Computed values

Na₄Cr₆TlO₁₂ in P1̄, triclinic was studied in PBE+U, where its largest local magnetic moment (spin contribution) equals 2.970 μ_B.

Within GGA-PBEsol, HfTi₃Si₄ in Pmmm, orthorhombic (+1% uniaxial deformation along [010]) is found to have an a-axis lattice constant of 3.667 angstrom, a b of 4.277 angstrom, a unit cell dimension c of 7.601 angstrom, a crystallographic density D_x of 6.051 g/cm3, an average nearest-neighbor distance of 2.621 angstrom and a minimum first-shell distance around Si of 2.591 angstrom.